Simulation summary

Calculations on *BHCl2 → *BCl2 + *H over Mo(321) with harmonic transition-state theory on r²SCAN+rVV10//rev-vdW-DF2 (remark: the same calculation in rev-vdW-DF2 missed its lab check on barriers; a reactant or product has no intact minimum) yield a log10 of the forward rate constant in s⁻¹ (200 °C) of 8.3, a log10 of the forward rate constant in s⁻¹ (300 °C) of 9.2, a log10 of the forward rate constant in s⁻¹ (400 °C) of 9.9 and a log10 of the reaction probability per collision from the gas (300 °C) of 0.0.

With optB86b-vdW on r²SCAN geometries, we obtain for a manganese interstitial (Mn_i) in ditantalum nitride (P-31m) (remark: not checked against measurements; it pushes an atom of N off its site) a solution energy (against bulk Mn) of 4.95 eV.

With DFT (r2SCAN), we obtain for a hydrogen interstitial neighboring substitutional silicon on the hafnium site (H_i–Si_Hf) in m-hafnium oxide (charge +1, C1 symmetry, atom: the defect's H, with 1 O and 1 Hf as neighbours) an on-site force constant (stiffest axis, with all other atoms held) of 37.4 eV/Å², an on-site force constant (middle axis, with all other atoms held) of 4.23 eV/Å², an on-site force constant (softest axis, with all other atoms held) of 2.33 eV/Å² and a harmonic zero-point energy with H less that with D of 89 meV.

With LAK on r²SCAN geometries, we obtain for InAs (F-43m) with Si on 6.25% of the In sites (1.1×10²¹ cm⁻³) (periodic array of neutral dopants, at the undoped r2SCAN+rVV10 lattice, no spin-orbit coupling) (remark: not checked against measurements; the sampled k-points may miss some valleys) a Fermi level above the conduction band edge of 1.280 eV.

With B2GP-PLYP-D3(BJ)//ωB97X-D3(BJ), we obtain for the reaction CF3CHO(g) + e⁻ → CF3(g) + HCO⁻(g) (parent molecule: trifluoroacetaldehyde) (remark: not checked against measurements) a thermochemical threshold energy at 0 K of 3.18 eV.

Calculations on substitutional zinc on the silicon site (Zn_Si) in nickel monosilicide (Pnma) with RPBE on r²SCAN geometries (remark: not checked against measurements) yield a solution energy (against bulk Zn and bulk Si) of 0.47 eV.

With optB88-vdW//rev-vdW-DF2, we obtain for Cp adsorbed on Mo/N-terminated β-Mo2N(001) (remark: the same calculation in rev-vdW-DF2 missed its lab check) a formation energy (against CH4(g) and H2(g)) of 3.91 eV.

Calculations on the reaction MoCl5 → MoCl5* (between the inhibitors) at a full inhibitor layer of acetic acid (bound by AcOH + OH* → C2H3O2* + H2O; 5.7 per nm²), less one molecule per cell, on wurtzite-type CoO(0001) surface with a bridging OH coverage of 5.7 nm⁻² (model of the native oxide of Co) (at a gas pressure of 10 Pa, in a 1.40 nm² simulation cell) with transition-state theory on r²SCAN+rVV10 (remark: not checked against measurements; from a constrained structure, not a true saddle; its electronic state is in doubt; the product can fall back, so it assumes a further step that takes 1 s; the top may be a constrained point on the way into the layer; with estimated vibrations) yield a log10 of the net rate per site in s⁻¹, ignoring competing reactions (250 °C) of 4.1, a log10 of the net rate per site in s⁻¹, ignoring competing reactions (400 °C) of 2.6 and a log10 of the net rate per site in s⁻¹, ignoring competing reactions (550 °C) of -0.3.

With DFT (r2SCAN), we obtain for substitutional carbon on the oxygen site neighboring substitutional carbon on the oxygen site (C_O–C_O) in monoclinic gallium oxide (charge -2, at a 3-fold site of O, Ci but nearly C2h symmetry) a bond length C-C (at the defect) of 1.578 Å and a net spin moment of 0 μB.

Calculations on the reaction Ir(acac)* → Ir* + acac* on Al/Ir-terminated IrAl(110) (acac: acetylacetonate) with optB88-vdW//rev-vdW-DF2 (remark: this method puts whole depositions too far uphill) yield a reaction energy (each species adsorbed separately) of 0.03 eV.

Calculations on substitutional gallium on the germanium site (Ga_Ge) in α-germanium selenide (using elemental reference phases for the atomic chemical potentials) with r²SCAN+rVV10 with HSE06 band edges (remark: not checked against measurements) yield a formation energy with Fermi level in mid gap of -0.15 eV and a most stable charge with Fermi level in mid gap of -1 e.

With r²SCAN+rVV10, we obtain for the band of the Ge-H stretch of GeH bonded to three Si (one mode per cell) at the reacting site after the step SiH4(g) → SiH3* + H* (at neighbouring atoms of two dimers in one row (bare Ge and bare Ge)) on clean Si(001)-2×1 (2.4 nm² cell) (remark: not checked against measurements; this method's intensities are noisy on Si and Ge, and weak ones by twofold or more; the product may have lower forms) an infrared intensity (per cell, field normal to the surface) of 19 km/mol.